DFT results

[r²SCAN+D3(BJ)] 3R-molybdenum(IV) selenide (R3m), -1% uniaxial deformation along [0001]: reciprocal of the direction-averaged inverse hole effective mass = 0.850 m_0, energy difference ΔE with respect to the unstrained lattice = 0.417 meV per atom, uniaxial tensile stress (negative in compression) = -0.498 GPa; vs experiment: MoSe2 (phase not stated): hole mass = 0.67 m_e (monolayer, spin-resolved, lighter of two spin-split valence bands)
[PBEsol] MnFe2In (P4/mmm): ρ_calc = 8.567 g/cm³, average nearest-neighbour interatomic distance = 2.629 angstrom, a-axis length = 3.718 angstrom, c = 3.947 angstrom, ⟨dNN⟩ (In site, 12-fold coordination) = 2.684 angstrom
[r²SCAN+D3(BJ)] C6H6In2Cl2Se4 (P-1), pressure: 1 GPa: cell volume per atom = 16.6 Å³ per atom
[HSE06] Y2FeAu (P4/mmm), -1.5% biaxial strain in the (001) plane: spin polarization around the Fermi energy = 8.23 %
[r²SCAN+rVV10] HP1-SiS2 (P21/c), +3.6% shear strain between [010] and [100]: reciprocal of the direction-averaged inverse hole effective mass = 1.614 m_0
[HSE12s] TaNbV2C3 (R3m): cell volume per atom = 10.8 Å³ per atom
[r²SCAN+D3(BJ)] copper metagermanate (R3c): magnetic moment per atom = 0.20 μB/atom
[PET-OMat-S (machine-learned potential)] ScCsSe2 (R-3m): single-crystal elastic constant C44 = 21.74 GPa, Poisson's ratio νH in the Hill approximation = 0.257, longitudinal sound velocity vl (polycrystalline) = 3.777 km/s, speed of sound (shear waves, polycrystal) = 2.161 km/s, Debye temperature from elastic constants = 230.6 K
[SevenNet-0 (machine-learned potential)] BaNi2Ga5 (Immm): G_VRH = 19.87 GPa, Hill Young's modulus EH = 53.66 GPa, Poisson's ratio νH in the Hill approximation = 0.350, longitudinal sound velocity vl (polycrystalline) = 3.584 km/s, speed of sound (shear waves, polycrystal) = 1.722 km/s, Debye temperature from elastic constants = 217.2 K
[HSE06] KYbSe2 (P63/mmc) (remark: 4f levels left out): computed bandgap energy = 2.89 eV
[r2SCAN] MnCo5Ga2 (I4/mmm), +2% biaxial strain in the (110) plane: DOS near EF (about ±0.2 eV) = 0.351 states/eV per atom, spin polarization around the Fermi energy = 11.41 %, largest atomic spin magnetic moment = 3.327 μ_B
[r²SCAN0] AlGaS2Te (P4_3) (remark: doubtful: it includes the strain energy of another functional's geometry): total-energy difference E − E(ordered Pmm2) = 0.213 meV per atom
[HSE06] Au2ZnSiSe2Te2 (C2): formation energy = -0.26 eV atom⁻¹
[SevenNet-l3i5 (machine-learned potential)] Rb2MoBr5I (I4mm) (remark: without LO-TO splitting): top zone-centre optical mode = 215 1/cm
[SCAN] W2RuPt (P4/mmm): mean Fermi velocity ⟨vF⟩ = 6.963 10⁵ m/s
[r2SCAN] KNCO (R3m): softest optical mode frequency at q = 0 (negative if unstable) = 120.0 1/cm, mean high-frequency relative permittivity = 2.006, zero-frequency electronic refractive index (directional average) = 1.416, birefringence (ne − no) = 0.212
[PET-OMAD-S (machine-learned potential)] wurtzite gallium monophosphide (P6_3mc), applied [1-100]–[0001] shear of +1.5%: energy difference ΔE with respect to the unstrained lattice = 0.576 meV per atom, shear stress = 0.585 GPa
[PBEsol] Cu2ZnSiTe4 (Fmm2): median photon energy of the optical transitions = 3.107 eV
[revTPSS] YRu4Pb6 (I-42m): DOS near EF (about ±0.4 eV) = 0.703 states/eV per atom
[PBEsol] Sn3SeTe2 (P-3m1), -1% uniaxial strain along [0001] (remark: without LO-TO splitting): top zone-centre optical mode = 142 1/cm
[HSE06] antifluorite dipotassium hexachlororhenate (Fm-3m), uniaxial strain ∥ [001]: +3%, transverse dimensions constant (remark: not the ground state): largest atomic spin magnetic moment = 2.615 μ_B, energy difference ΔE with respect to the unstrained lattice = 1.069 meV per atom, uniaxial tensile stress (negative in compression) = 0.527 GPa; vs experiment: unstrained K2ReCl6 (Fm-3m): ordered moment = 2.7 μB (for Re, neutron diffraction)
[EAM (force field)] Ag2CoAu9 (C2/m): softest optical mode frequency at q = 0 (negative if unstable) = 46.58 1/cm
[evGW@r²SCAN] uzonite (tetraarsenic pentasulfide): computed direct band gap = 3.688 eV
[PBEsol] ZnPbTi4N2 (P-6m2), ε_biax = +1.6% in the (0001) plane, all other strains zero: DOS near EF (about ±0.2 eV) = 0.594 states/eV per atom, energy difference ΔE with respect to the unstrained lattice = 6.937 meV per atom, ⟨σ∥⟩ (tension positive) = 5.001 GPa
[PET-OMat-S (machine-learned potential)] SnPtTe4 (Imma): cell volume per atom = 32.4 Å³ per atom
[r2SCAN] Zn2AlBiO6 (R3): cell volume per atom = 10.7 Å³ per atom
[r2SCAN] ordered Mg0.4Cd0.4Zn0.2S (R3m): cell volume per atom = 18.4 Å³ per atom
[WC] Cd3Zn3Se5Te (P3m1), +0.8% equibiaxial strain in (0001): CBM effective mass = 0.07 m_0
[r2SCAN] ordered CaIn0.8Al0.2 (P4/mmm), lattice fixed to that of Ca5Mg4Al: DOS near EF (about ±0.2 eV) = 0.439 states/eV per atom, G_VRH = 19.00 GPa, Hill Young's modulus EH = 46.16 GPa, single-crystal elastic constant C11 = 38.76 GPa, single-crystal elastic constant C12 = 21.31 GPa, single-crystal elastic constant C13 = 21.22 GPa
[r2SCAN] Ir7Ni (Fm-3m), -1.5% uniaxial strain along [110]: magnetic moment per atom = 0.32 μB/atom
[rev-vdW-DF2] Sc4ZrLi5 (P4/mmm) (remark: doubtful: it includes the strain energy of another functional's geometry): formation energy = 0.26 eV atom⁻¹
[SCAN+rVV10] Sr2TeBr2 (R-3m): reciprocal of the direction-averaged inverse hole effective mass = 0.734 m_0